With HSE06, we obtain for the (10-1) surface of C12H12Dy2N2O16 [P-1] (ending in H (out of HO) over H (out of DyH), half a plane of O, H, O, half a plane of O, Dy (out of DyH), 2 C, O (out of HO) and H, from the bulk band edges) (remark: 4f levels left out) an E_vac − E_VBM of 7.9 eV.

With HSE06, we obtain for the O₆SnSr₄ (101̄1) surface [R3̄c] (O-terminated, with 2 Sr beneath, from the bulk band edges) an E_vac − E_VBM of 4.7 eV.

With HSE06, we obtain for the 4H-BaMn₂O₆Sr (101̄1) surface (terminated by BaO₂ (out of BaO₃), with Sr beneath, from the bulk band edges) an E_vac − E_VBM of 5.4 eV.

With HSE06, we obtain for the CoO₆RuSr (101̄1) surface [P312] (terminated by a half layer of O, with Co beneath, from the bulk band edges) an E_vac − E_VBM of 6.3 eV.

Calculations on the (11-1) surface of Sr2InTaO6 [C2/m] (ending in Sr0.5O0.5 (out of Sr2O2) over O, from the bulk band edges) with HSE06 yield an E_vac − E_VBM of 6.0 eV.

With HSE06, we obtain for the AlLu₃O₆ (213̄4) surface [R3̄] (LuO-terminated, with LuO₂ beneath, from the bulk band edges) an E_vac − E_VBM of 6.3 eV.

With r2SCAN, we obtain for the CaO₄W (1 0 0) surface [I4₁/amd] (O-terminated, with CaWO₂ beneath, from the bulk band edges) an E_vac − E_VBM of 8.2 eV.

With HSE06, we obtain for the CdMg₂O₃ (101̄0) surface [P3̄m1] (terminated by O (out of MgO), with Mg (out of MgO) and CdO beneath, from the bulk band edges) an E_vac − E_VBM of 8.8 eV.